First-principles data

Formula; System; Method; Remark; Result
hydroxylated m-HfO2(001) slab with 7.6 bridge-bonded OH per nm² of surface; "surface Hf atom (bonded to 6 O, and to Cl of the adsorbate; 1.1 Å below the adsorbate-free surface's top heavy atom) beside the adsorbed product of the step O-H* + TaCl5 → O-TaCl4* + HCl, surface concentration Γ = 0.95 nm⁻²"; r²SCAN+rVV10; the product may have lower forms; "shortest Hf-O bond distance 2.05 Å; longest Hf–O bond length 2.22 Å; Hf–Cl bond length to the adsorbate 2.73 Å"
amorphous SiO2 after drying, with 1.4 free OH/nm² and exposed, strained Si centers; "Hf atom (in C3H9HfO3; bonded to 3 O, and to 3 O of the surface) of reacted Hf(OMe)4 (split into C3H9HfO3 (on O and Si) and CH3O (on Si)), surface concentration Γ = 0.69 nm⁻²"; r²SCAN+rVV10; "one small patch, and a learned potential made the glass; the surface is metastable, as it has a lower form; other products may be lower"; "shortest Hf-O bond distance 1.89 Å; longest Hf–O bond length 2.32 Å; shortest adsorbate–surface Hf–O distance 1.96 Å; longest Hf–O bond length to the surface 2.67 Å; height above the topmost non-hydrogen atom of the adsorbate-free surface -0.1 Å"